Calculated properties

ferroelectric Pca2_1 ZrO2(001) film sandwiched between Mo(110) electrodes under short-circuit conditions, 8 cation planes thick, bcc Mo strained to fit the film, abrupt single-domain model, polarization counted from cubic fluorite, polarized from bottom to top, with one O moved from the film's outermost layer into the electrode at the top interface, one per 80 Å², neutral cell, planes counted from the interface that the polarization points away from by r2SCAN+rVV10 (remark: not checked against measurements) => out-of-plane polar cation-anion offset in cation plane 2 0.28 Å, out-of-plane polar cation-anion offset in cation plane 3 0.29 Å, out-of-plane polar cation-anion offset in cation plane 4 0.29 Å, out-of-plane polar cation-anion offset in cation plane 5 0.30 Å, out-of-plane polar cation-anion offset in cation plane 6 0.30 Å, out-of-plane polar cation-anion offset in cation plane 7 0.30 Å